When outward diffusion of oxygen at the Si/Ti-terminated C54-TiSi2(131) surface (axes a < b < c, the most weakly bound atom of an adsorbed layer of 5.4 O atoms/nm² (4 per cell), with the others left on the surface, from its most stable site up to 2.15 Å deep to that on the surface) is calculated with BEEF-vdW + harmonic transition-state theory on rescaled rev-vdW-DF2 geometries and vibrations (remark: not checked against measurements; metastable, as a structure with another adatom moved lies lower; a lower route may have been missed; the saddle leads to a state with another adatom moved), the lg(k/s⁻¹) at 200 °C is 12.5, the lg(k/s⁻¹) at 300 °C is 12.5 and the lg(k/s⁻¹) at 400 °C is 12.6.